DFT results

[LAK on r2SCAN geometries] a-Ga-Zn-O (cation ratio Ga:Zn = 1:5), Zn atom (bonded to 4 O; 3.43 Å from the defect) at an O vacancy holding one H (charge -1; as H on metal; the missing O was bonded to 1 Ga and 3 Zn; nearest metals Zn at 1.6 Å, Zn at 2.2 Å, Zn at 2.2 Å, Ga at 2.3 Å and Zn at 3.3 Å) (remark: such values missed their lab check; a learned potential made the glass; it may ionize in a larger cell; metals trap two of the electrons, and in HSE06 such forms are almost never as stable as charge +1): electric quadrupole interaction constant C_Q(⁶⁷Zn) = 9.7 MHz